Q: What does r2SCAN+rVV10 give for Ca3 Ho1 Sb3 (space group Cc)?
A: The n-type DOS effective mass is 3.3 m₀, the effective density of states at the conduction band edge at 300 K is 1.5e+20 cm^-3, the energy distance from the lowest conduction band to the next is 0.00 eV, the hole mass is 0.29 m₀, the valence band DOS mass is 0.40 m₀ and the effective DOS N_v (T = 300 K) is 6.4e+18 cm^-3.

Task: estimate the r2SCAN result for Ni2 S3 Tl1 (space group R-3m).
Answer: n-type DOS effective mass 1.1 m₀, effective density of states at the conduction band edge at 300 K 2.9e+19 cm^-3, energy distance from the lowest conduction band to the next 0.22 eV, hole mass 2.2 m₀, valence band DOS mass 11 m₀ and effective DOS N_v (T = 300 K) 8.6e+20 cm^-3

Q: What does r2SCAN give for Cu7 La8 O19 (space group C2/c)?
A: The n-type DOS effective mass is 4.1 m₀, the effective density of states at the conduction band edge at 300 K is 2.1e+20 cm^-3, the energy difference from the first conduction band to the next with the same spin is 0.00 eV, the hole mass is 3.7 m₀, the valence band DOS mass is 4.2 m₀ and the effective DOS N_v (T = 300 K) is 2.1e+20 cm^-3.

Task: estimate the r2SCAN result for alpha-AgGaO2 (space group R-3m).
Answer: n-type DOS effective mass 0.37 m₀, effective density of states at the conduction band edge at 300 K 5.7e+18 cm^-3, energy distance from the lowest conduction band to the next 4.63 eV, hole mass 0.98 m₀, valence band DOS mass 5.2 m₀ and effective DOS N_v (T = 300 K) 3e+20 cm^-3